{"formula": "tetragonal NiCoPt4", "sg": "P4/mmm", "case": "(1,1) superlattice", "xc": "r2SCAN", "net spin moment [μB/atom]": 0.76}
{"formula": "trigonal Ba2H2O2BrCl", "sg": "P3m1", "case": "(2,2) superlattice", "xc": "PBEsol+D3(BJ)", "remark": "doubtful", "reciprocal of the direction-averaged inverse hole effective mass [m₀]": 2.119}